Computed values

Compound  Space group  Method  Magnetic moment [Bohr magnetons per atom]
Zr₂Co₁₂B₇  No. 174  r2SCAN meta-GGA  0.00
C12H10CuN6O3  P-1  r2SCAN+rVV10  0.00
Rb₃MoH₇  No. 42  r2SCAN meta-GGA  0.00
Nb3MoSe8  Pm  r2SCAN+rVV10  0.00
FeOF₃  No. 2  r2SCAN+U+rVV10  0.00
ScMnPt₆  No. 123  r2SCAN meta-GGA  0.58
Ti3VTe6  R-3  r2SCAN+rVV10  0.49
V₂CrCo  No. 123  r2SCAN meta-GGA  0.27
Cs₃Cu₂CdCl₉  No. 12  r2SCAN+U+rVV10  0.00
Cu₂Mn₂O₇  No. 15  r2SCAN+U  0.00
ScTi₅Sn₃  No. 193  r2SCAN meta-GGA  0.00
K₄YU₃S₈  No. 166  r2SCAN+rVV10  0.56
SrPuGe  No. 129  r2SCAN meta-GGA  2.00
Li₄MnIrO₆  No. 5  r2SCAN+U  0.00
GdBiCu₂O₂S₂  No. 99  r2SCAN meta-GGA  0.00
Y₅In₂Ge  No. 140  r2SCAN meta-GGA  0.12
FePt₆Cu₂  No. 136  r2SCAN meta-GGA  0.53
Na2Mn2Se3  C2/c  r2SCAN meta-GGA  0.00
Co2NiInN  P4/mmm  r2SCAN meta-GGA  0.44
Rb₂Pu₃TiO₁₂  No. 148  r2SCAN+U  0.33
Y₂CoPt₃Al₄  No. 115  r2SCAN meta-GGA  0.00
Hf₄CoAuP₂  No. 6  r2SCAN meta-GGA  0.00
HfNiRhIn  No. 216  r2SCAN meta-GGA  0.00
Rb₂NaCrBr₆  No. 225  r2SCAN+U+rVV10  0.00
CsCo₂Cl₇  No. 11  r2SCAN+U+rVV10  0.00
manganese phosphorus triselenide  No. 148  r2SCAN+rVV10  0.00
TlCo₂Br₆  No. 15  r2SCAN+U+rVV10  0.00
FeNb₄S₈  No. 194  r2SCAN meta-GGA  0.00
Rb₂AgPuBr₆  No. 14  r2SCAN+U  0.50
Ag₆TcF₁₂  No. 148  r2SCAN meta-GGA  0.05
La₄CoAl  No. 11  r2SCAN meta-GGA  0.07
La₆TcO₁₂  No. 148  r2SCAN meta-GGA  0.05